formula	symmetry	system	theory	result
K2ZnO2	I4/mmm	temperature: 300	Boltzmann equation in r²SCAN	mean phonon thermal conductivity at 300 K calculated with the r2SCAN functional 3.57 W/mK
Cs2RbSbO3	P213	temperature: 300	Boltzmann equation in r²SCAN	mean phonon thermal conductivity at 300 K calculated with the r2SCAN functional 0.53 W/mK; worst-direction phonon thermal conductivity k_ph at 300 K (Boltzmann transport, r2SCAN) 0.53 W/mK; max-to-min anisotropy ratio of the phonon thermal conductivity at 300 K from r²SCAN BTE calculations 1.00; mean relative phonon linewidth at 300 K (BTE, r2SCAN) 6.8 %; Wigner coherence term as a fraction of the total lattice thermal conductivity at 300 K (r2SCAN, Boltzmann transport) 35 %
LuRh3O6	C2/m	temperature: 300	Boltzmann equation in r²SCAN	mean phonon thermal conductivity at 300 K calculated with the r2SCAN functional 18.7 W/mK; worst-direction phonon thermal conductivity k_ph at 300 K (Boltzmann transport, r2SCAN) 7.51 W/mK; max-to-min anisotropy ratio of the phonon thermal conductivity at 300 K from r²SCAN BTE calculations 3.81; mean relative phonon linewidth at 300 K (BTE, r2SCAN) 1.0 %; Wigner coherence term as a fraction of the total lattice thermal conductivity at 300 K (r2SCAN, Boltzmann transport) 2 %
NaBa2IO6	Fm-3m	temperature: 300	Boltzmann equation in r²SCAN	mean phonon thermal conductivity at 300 K calculated with the r2SCAN functional 4.04 W/mK
Sm2VO4(PO4)	Pc	temperature: 300	Boltzmann equation in r²SCAN	mean phonon thermal conductivity at 300 K calculated with the r2SCAN functional 2.17 W/mK; worst-direction phonon thermal conductivity k_ph at 300 K (Boltzmann transport, r2SCAN) 2.04 W/mK; max-to-min anisotropy ratio of the phonon thermal conductivity at 300 K from r²SCAN BTE calculations 1.18; mode-averaged phonon linewidth normalized by frequency at 300 K with the r2SCAN meta-GGA 2.6 %; Wigner coherence term as a fraction of the total lattice thermal conductivity at 300 K (r2SCAN, Boltzmann transport) 18 %
BiCd2VO6	Cmc21	temperature: 300	Boltzmann equation in r²SCAN	mean phonon thermal conductivity at 300 K calculated with the r2SCAN functional 2.05 W/mK; worst-direction phonon thermal conductivity k_ph at 300 K (Boltzmann transport, r2SCAN) 1.46 W/mK; max-to-min anisotropy ratio of the phonon thermal conductivity at 300 K from r²SCAN BTE calculations 1.91; mean relative phonon linewidth at 300 K (BTE, r2SCAN) 4.4 %; Wigner coherence term as a fraction of the total lattice thermal conductivity at 300 K (r2SCAN, Boltzmann transport) 20 %
CuZn2RhO4	R-3m	temperature: 300	Boltzmann equation in r²SCAN	mean phonon thermal conductivity at 300 K calculated with the r2SCAN functional 29.2 W/mK; worst-direction phonon thermal conductivity k_ph at 300 K (Boltzmann transport, r2SCAN) 19.15 W/mK; max-to-min anisotropy ratio of the phonon thermal conductivity at 300 K from r²SCAN BTE calculations 1.78; mean relative phonon linewidth at 300 K (BTE, r2SCAN) 0.6 %; Wigner coherence term as a fraction of the total lattice thermal conductivity at 300 K (r2SCAN, Boltzmann transport) 1 %
CuZn2AlS4	Pmn21	temperature: 300	Boltzmann equation in r²SCAN	mean phonon thermal conductivity at 300 K calculated with the r2SCAN functional 10.7 W/mK
beta-PtO2	Pnnm	temperature: 300	Boltzmann equation in r²SCAN	mean phonon thermal conductivity at 300 K calculated with the r2SCAN functional 124.5 W/mK; worst-direction phonon thermal conductivity k_ph at 300 K (Boltzmann transport, r2SCAN) 88.53 W/mK; max-to-min anisotropy ratio of the phonon thermal conductivity at 300 K from r²SCAN BTE calculations 2.17; mean relative phonon linewidth at 300 K (BTE, r2SCAN) 0.3 %; Wigner coherence term as a fraction of the total lattice thermal conductivity at 300 K (r2SCAN, Boltzmann transport) 0.0 %
NaZnInTe3	P21	temperature: 300	Boltzmann equation in r²SCAN	mean phonon thermal conductivity at 300 K calculated with the r2SCAN functional 0.97 W/mK; worst-direction phonon thermal conductivity k_ph at 300 K (Boltzmann transport, r2SCAN) 0.93 W/mK; max-to-min anisotropy ratio of the phonon thermal conductivity at 300 K from r²SCAN BTE calculations 1.09; mean relative phonon linewidth at 300 K (BTE, r2SCAN) 4.5 %; Wigner coherence term as a fraction of the total lattice thermal conductivity at 300 K (r2SCAN, Boltzmann transport) 12 %
PbAs2O6	P-31m	temperature: 300	Boltzmann equation in r²SCAN	mean phonon thermal conductivity at 300 K calculated with the r2SCAN functional 8.1 W/mK; worst-direction phonon thermal conductivity k_ph at 300 K (Boltzmann transport, r2SCAN) 3.50 W/mK; max-to-min anisotropy ratio of the phonon thermal conductivity at 300 K from r²SCAN BTE calculations 2.99; mean relative phonon linewidth at 300 K (BTE, r2SCAN) 1.3 %; Wigner coherence term as a fraction of the total lattice thermal conductivity at 300 K (r2SCAN, Boltzmann transport) 3 %
CsScO2	Pna21	temperature: 300	Boltzmann equation in r²SCAN	mean phonon thermal conductivity at 300 K calculated with the r2SCAN functional 1.21 W/mK; worst-direction phonon thermal conductivity k_ph at 300 K (Boltzmann transport, r2SCAN) 1.14 W/mK; max-to-min anisotropy ratio of the phonon thermal conductivity at 300 K from r²SCAN BTE calculations 1.12; mean relative phonon linewidth at 300 K (BTE, r2SCAN) 7.5 %; Wigner coherence term as a fraction of the total lattice thermal conductivity at 300 K (r2SCAN, Boltzmann transport) 42 %